Calculated properties

a-In-Ga-O (cation ratio In:Ga = 1:5), Ga atom (bonded to 5 O at 1.87 to 1.98 Å), defect-free, quenched sample 3 / r²SCAN (remark: such values missed their lab check; a learned potential made the glass; the sign means little, as η is near 1) / ⁷¹Ga quadrupole coupling C_Q (eQV_zz/h) 15.0 MHz / electric-field-gradient (EFG) asymmetry η 0.97
amorphous 1:3:6 indium-gallium-zinc oxide, Ga atom (bonded to 4 O at 1.83 to 1.92 Å), defect-free, quenched sample 8 / r²SCAN (remark: such values missed their lab check; a learned potential made the glass) / ⁷¹Ga quadrupole coupling C_Q (eQV_zz/h) 15.7 MHz / electric-field-gradient (EFG) asymmetry η 0.55
a-Ga-Zn-O (cation ratio Ga:Zn = 1:1), Ga atom (bonded to 4 O at 1.85 to 1.93 Å), defect-free, quenched sample 4 / r²SCAN (remark: such values missed their lab check; a learned potential made the glass; the sign means little, as η is near 1) / ⁷¹Ga quadrupole coupling C_Q (eQV_zz/h) 17.9 MHz / electric-field-gradient (EFG) asymmetry η 0.92
amorphous Ga-Zn oxide (Ga:Zn = 2:1), Ga atom (bonded to 4 O at 1.84 to 1.89 Å), defect-free, quenched sample 6 / HSE06 on r²SCAN geometries (remark: such values missed their lab check; a learned potential made the glass) / ⁷¹Ga quadrupole coupling C_Q (eQV_zz/h) -15.3 MHz
a-Ga-Zn-O (cation ratio Ga:Zn = 5:1), Ga atom (bonded to 4 O at 1.81 to 1.86 Å) (the highest in coupling of 3 such), defect-free, quenched sample 8 / HSE06 on r²SCAN geometries (remark: such values missed their lab check; a learned potential made the glass) / ⁷¹Ga quadrupole coupling C_Q (eQV_zz/h) 10.9 MHz
amorphous 1:4:1 indium-gallium-zinc oxide, Ga atom (neighbours O at 1.83, 1.84 and 1.89 Å; H at 1.56 Å; nearest metal Ga at 3.12 Å; 1.5 Å from the defect) at an O vacancy holding two H (charge +2; as one H on metal and a hydroxyl; the missing O was bonded to 3 Ga; nearest metals Ga at 1.5 Å, Zn at 2.9 Å, Ga at 3.0 Å, Ga at 3.0 Å and Ga at 3.0 Å) / HSE06 on r²SCAN geometries (remark: such values missed their lab check; a learned potential made the glass; includes a lasting rearrangement of the glass) / ⁷¹Ga quadrupole coupling C_Q (eQV_zz/h) -20.0 MHz / electric-field-gradient (EFG) asymmetry η 0.45
a-In-Ga-O (cation ratio In:Ga = 1:2), Ga atom (bonded to 4 O; 3.63 Å from the defect) at an O vacancy holding one H (charge -1; as H on metal; the missing O was bonded to 2 In and 1 Ga; nearest metals In at 1.9 Å, In at 1.9 Å, Ga at 1.9 Å, In at 3.3 Å and Ga at 3.5 Å) / LAK on r²SCAN geometries (remark: such values missed their lab check; a learned potential made the glass; metals trap two of the electrons, and in HSE06 such forms are almost never as stable as charge +1; the sign means little, as η is near 1) / ⁷¹Ga quadrupole coupling C_Q (eQV_zz/h) -8.0 MHz
a-Ga₂O₃, Ga atom (bonded to 4 O; 2.46 Å from the defect) at interstitial H (charge +1; as a hydroxyl; nearest metals Ga at 2.4 Å, Ga at 2.5 Å, Ga at 2.5 Å, Ga at 2.6 Å and Ga at 3.0 Å) / HSE06 on r²SCAN geometries (remark: such values missed their lab check; a learned potential made the glass) / ⁷¹Ga quadrupole coupling C_Q (eQV_zz/h) -7.8 MHz
amorphous 2:3:1 indium-gallium-zinc oxide, Ga atom (bonded to 4 O; 3.56 Å from the defect) at an O vacancy holding two H (charge +2; as one H on metal and a hydroxyl; the missing O was bonded to 1 In and 2 Ga; nearest metals Ga at 1.9 Å, In at 1.9 Å, Ga at 3.1 Å, Ga at 3.2 Å and Ga at 3.6 Å) / HSE06 on r²SCAN geometries (remark: such values missed their lab check; a learned potential made the glass; includes a lasting rearrangement of the glass) / ⁷¹Ga quadrupole coupling C_Q (eQV_zz/h) -18.3 MHz
amorphous In-Ga oxide (In:Ga = 2:1), Ga atom (bonded to 5 O; 3.92 Å from the defect) at an O vacancy holding one H (charge -1; as H on metal; the missing O was bonded to 1 In and 2 Ga; nearest metals In at 1.7 Å, Ga at 1.9 Å, Ga at 2.4 Å, In at 3.2 Å and Ga at 3.4 Å) / LAK on r²SCAN geometries (remark: such values missed their lab check; a learned potential made the glass; it may ionize in a larger cell; metals trap two of the electrons, and in HSE06 such forms are almost never as stable as charge +1) / ⁷¹Ga quadrupole coupling C_Q (eQV_zz/h) 12.5 MHz
amorphous 4:1:1 indium-gallium-zinc oxide, Ga atom (neighbours O at 1.80, 1.83, 1.84 and 1.96 Å; nearest metal In at 3.06 Å; 2.61 Å from the defect) at an O vacancy (charge +2; the missing O was bonded to 2 In and 1 Ga; nearest metals In at 2.5 Å, Ga at 2.6 Å, In at 2.6 Å, In at 3.2 Å and In at 3.5 Å) / LAK on r²SCAN geometries (remark: such values missed their lab check; a learned potential made the glass) / ⁷¹Ga quadrupole coupling C_Q (eQV_zz/h) 24.2 MHz / electric-field-gradient (EFG) asymmetry η 0.55